First-principles data

Al on Si's site next to C on N's site in β-Si3N4 [P63/m] (charge 0, on the N site with 3 Si at 1.73 Å) was studied in r2SCAN (remark: such values missed their lab check), where its initial-state N 1s binding-energy shift from the perfect crystal (one atom 2.9 Å from the defect's centre) equals -0.05 eV, its initial-state N 1s binding-energy shift from the perfect crystal (one atom 3.1 Å from the defect's centre) equals -0.12 eV, its initial-state Si 2p binding-energy shift from the perfect crystal (one atom 3.4 Å from the defect's centre) equals -0.28 eV, its initial-state Si 2p binding-energy shift from the perfect crystal (mean over 2 atoms 3.5 Å from the defect's centre) equals 0.47 eV, its initial-state N 1s binding-energy shift from the perfect crystal (one atom 3.5 Å from the defect's centre) equals -0.12 eV and its initial-state Si 2p binding-energy shift from the perfect crystal (mean over 2 atoms 3.6 Å from the defect's centre) equals -0.40 eV.

The C interstitial in AlN (charge state +2) was studied in r2SCAN (remark: such values missed their lab check), where its initial-state N 1s binding-energy shift from the perfect crystal (one atom 1.2 Å from the defect's centre) equals 4.54 eV, its initial-state N 1s binding-energy shift from the perfect crystal (mean over 3 atoms 2.6 Å from the defect's centre) equals 0.95 eV, its initial-state N 1s binding-energy shift from the perfect crystal (mean over 6 atoms 3.2 Å from the defect's centre) equals 1.11 eV and its initial-state N 1s binding-energy shift from the perfect crystal (one atom 4.1 Å from the defect's centre) equals 1.58 eV.